First-principles data

According to DFT-HSE06, tetragonal Mg2ZrTiO6 (space group No. 123) (P = 5 GPa, initial space group Cmmm) has a theoretical smallest direct gap of 2.510 eV.